Within CHGNet 0.3.0 (machine-learned potential), hcp palladium (+2.25% shear, axes [1$\bar{1}$00] and [0001]) (remark: without LO-TO splitting) is found to have a highest optical phonon frequency at Γ of 173 cm-1.

Within GGA-PBEsol, orthorhombic Ge$_{2}$SiC (#25) is found to have a cell volume per atom of 16.6 A^3/atom.

cubic AgGa (#221) (lattice parameters set to IrGa values) was studied in r²SCAN, where its mean nearest-neighbour (NN) spacing equals 2.623 Å and its average of the 8 shortest interatomic distances from the Ag site equals 2.623 Å.

Within PBE+D3(BJ), Li2H2OS (Pm) (remark: doubtful) is found to have a direction-averaged hole mass m$_{h}$ (harmonic mean) of 0.742 mₑ.

tetragonal Sr$_{2}$IrNiO$_{6}$ (#87) was studied in GGA-PBE, where its density of states at the Fermi energy equals 0.139 states/eV per atom and its largest local magnetic moment (spin contribution) equals 1.664 Bohr magnetons.

Within GGA-PBE, triclinic La$_{2}$FeSiO$_{6}$ (#2) (remark: not the ground state) is found to have a largest local magnetic moment (spin contribution) of 3.265 Bohr magnetons.

Within GGA-PBE, monoclinic Ti$_{4}$Mo$_{4}$C$_{5}$ (#8) (biaxial ε$_{∥}$ = -1%, (010) plane) is found to have a computed energy band gap of 0.00 eV.

In experiments on unstrained GaAs (sphalerite, F-43m), the band gap is 1.43 eV (at Γ). Within GGA-PBEsol, zinc-blende GaAs (F-43m) (-1% uniaxial strain along [111]) is found to have a computed E$_{g}$ (direct) of 0.411 eV.

Within LDA (VWN), orthorhombic MnFe$_{2}$Pd$_{4}$Ni$_{5}$ (#25) is found to have a D(E) averaged from about 0.4 eV below to about 0.4 eV above E$_{F}$ of 0.831 states/eV per atom, a degree of spin polarisation around E$_{F}$ of -38.62 % and a largest local magnetic moment (spin contribution) of 3.587 Bohr magnetons.

Within GGA-PBEsol, hexagonal Zr$_{4}$AlInN$_{2}$ (#187) is found to have an E$_{f}$ of -1.23 eV/atom.

Within PW91, an isolated sheet of niobium(IV) sulfide is found to have a D(E) averaged from about 0.2 eV below to about 0.2 eV above E$_{F}$ of 0.628 states/eV per atom.

orthorhombic Ba$_{2}$SrTi$_{3}$O$_{9}$ (#65) (uniaxially strained by -2.25% along [001], zero transverse strain) was studied in GGA-PBE, where its computed E$_{g}$ (direct) equals 1.939 eV.

Mg4As2S (P3m1) (P3m1 order with 25% unlike pairs) was studied in r²SCAN (remark: doubtful: it includes the strain energy of another functional's geometry), where its total energy minus that of the P$\bar{6}$m2 configuration in which 100% of pairs are unlike equals 121.0 meV atom⁻¹.

rhombohedral ScMnNi$_{4}$In$_{2}$ (#166) (biaxial ε$_{∥}$ = -0.75%, (0001) plane) was studied in GGA-PBE, where its (0001) out-of-plane strain equals 0.511 %.

orthorhombic YCuOS (#25) was studied in AM05+U, where its cell volume per atom equals 16.7 A^3/atom.

Within MACE-MPA-0+D3(BJ) (machine-learned potential), In9Al2GaTe3Se9 (P31m) is found to have a cell volume per atom of 30.3 A^3/atom.